Computed values

1. W2Mo (001) [I4/mmm], thickness t = 9.4 Å: HSE03 N(E) within ~0.2 eV of E_F 0.916 states/eV per atom
2. Au2CuZn4 (0001) [R-3m], thickness t = 20.4 Å: BLYP N(E) within ~0.2 eV of E_F 0.262 states/eV per atom
3. monoclinic RhBi2 (001), thickness t = 9.3 Å: hybrid DFT (HSE06) N(E) within ~0.2 eV of E_F 0.499 states/eV per atom
4. Ir8Rh [I4/mmm], (100) surface, 8.1 Å film: hybrid DFT (HSE06) N(E) within ~0.2 eV of E_F 0.897 states/eV per atom
5. MgZr3Rh4 (11-20) [R-3m], thickness t = 4.6 Å: HSE03 N(E) within ~0.2 eV of E_F 0.621 states/eV per atom
6. WRhPt3Ni (010) [Cmcm], thickness t = 14.0 Å: DFT (PBEsol) N(E) within ~0.2 eV of E_F 1.074 states/eV per atom
7. TiTa2W8, slab cut parallel to the (001) plane, slab thickness of about 14 Å, indexed in the ordered cell, W atoms nearest the surface replaced with Nb: DFT (r2SCAN) N(E) within ~0.2 eV of E_F 0.685 states/eV per atom
8. V11Co (001) [Immm], thickness t = 18.4 Å: DFT (r2SCAN) N(E) within ~0.2 eV of E_F 1.217 states/eV per atom
9. TaSn2S4Se2 [Cm], sheet, 1 layer: r2SCAN+D3(BJ) N(E) within ~0.2 eV of E_F 0.191 states/eV per atom
10. Ca3IrAl3Si2 (10-10) [P-62m], thickness t = 17.8 Å: rMS-RPBEl N(E) within ~0.2 eV of E_F 0.591 states/eV per atom
11. VW5Mo6 [Immm], (001) surface, 19.9 Å film: r2SCAN+SOC (remark: doubtful) N(E) within ~0.2 eV of E_F 0.578 states/eV per atom
12. MgZrZn2 [P4/mmm]: OFR2 N(E) within ~0.2 eV of E_F 0.512 states/eV per atom, ⟨v_F⟩ 5.192 10⁵ m/s
13. Co2PtNi2 [I4/mmm], (110) surface, 7.3 Å film: DFT (r2SCAN) N(E) within ~0.2 eV of E_F 1.071 states/eV per atom, spin polarization near the Fermi level -69.03 %, highest spin moment of any atom 2.099 μB
14. Ta3Ni4 [I4/mmm], (100) surface, 7.8 Å film: DFT (PBEsol) N(E) within ~0.2 eV of E_F 0.937 states/eV per atom
15. Ca3NiIn3Ge2 (10-10) [P-62m], thickness t = 12.6 Å: r2SCAN+rVV10 N(E) within ~0.2 eV of E_F 0.504 states/eV per atom
16. NbPtPd4 (100) [Cmmm], thickness t = 7.8 Å: DFT (r2SCAN) N(E) within ~0.2 eV of E_F 0.628 states/eV per atom
17. Cu2InSn (100) [Pmmn], thickness t = 6.1 Å: hybrid DFT (HSE06) (remark: doubtful) N(E) within ~0.2 eV of E_F 0.279 states/eV per atom
18. LaZn2In (001) [Pmma], thickness t = 23.0 Å: DFT (LDA) N(E) within ~0.2 eV of E_F 0.455 states/eV per atom
19. SrZnIn2Sn (100) [I4mm], thickness t = 9.5 Å: DFT (r2SCAN) N(E) within ~0.2 eV of E_F 0.461 states/eV per atom
20. Ti2VSe6 [C2/m]: mBEEF N(E) within ~0.2 eV of E_F 0.374 states/eV per atom, spin polarization near the Fermi level 64.16 %, highest spin moment of any atom 1.667 μB
21. Ag3Te [Pm-3m]: hybrid DFT (HSE06) N(E) within ~0.2 eV of E_F 0.171 states/eV per atom, ⟨v_F⟩ 11.71 10⁵ m/s
22. Y2SiS (100) [I41/amd], thickness t = 11.2 Å: MS-PBEl N(E) within ~0.2 eV of E_F 0.189 states/eV per atom
23. TaCu2Al (110) [P4/mmm], thickness t = 10.1 Å: DFT (PBEsol) N(E) within ~0.2 eV of E_F 0.612 states/eV per atom
24. Ti5WGe2Si2 [Cmmm], (100) surface, 7.1 Å film: HSEsol N(E) within ~0.2 eV of E_F 0.563 states/eV per atom
25. Cr5Fe3 [Cmmm], (010) surface, 7.9 Å film: EV93 (remark: doubtful: the cells may be in different spin or electronic states, so their differences needn't come from the stated change) N(E) within ~0.2 eV of E_F 1.064 states/eV per atom, spin polarization near the Fermi level -3.36 %, highest spin moment of any atom 2.608 μB
26. TaW5 (100) [C2/m], thickness t = 9.5 Å: BEEF-vdW N(E) within ~0.2 eV of E_F 0.823 states/eV per atom
27. TiAuAl (11-20) [P-6m2], thickness t = 6.5 Å: MS-B86bl N(E) within ~0.2 eV of E_F 1.063 states/eV per atom
28. YbNi4P2 (001) [P42/mnm], thickness t = 5.3 Å: DFT (PBEsol) N(E) within ~0.2 eV of E_F 1.154 states/eV per atom
29. CuPtSb (110) [F-43m], thickness t = 10.7 Å: r2SCAN+SOC N(E) within ~0.2 eV of E_F 0.526 states/eV per atom
30. Y2GeSb [Cmcm]: hybrid DFT (HSE06) N(E) within ~0.2 eV of E_F 0.281 states/eV per atom
31. W3Mo2Ni (010) [Amm2], thickness t = 9.7 Å: hybrid DFT (HSE06) N(E) within ~0.2 eV of E_F 0.583 states/eV per atom
32. Ta2CSb2 [R-3m], sheet, 3 layers: r2SCAN+D3(BJ) N(E) within ~0.2 eV of E_F 0.403 states/eV per atom